Computed values

tetragonal Li2BaGeS4 [I-42m]; r²SCAN; volume: 23 Å³/atom
cubic LiHfIrSn [F-43m]; PBE; volume: 17 Å³/atom
orthorhombic HfWO5 [Cmcm]; PBE; volume: 20 Å³/atom
cubic LuPaRh2 [Fm-3m]; r²SCAN; volume: 20 Å³/atom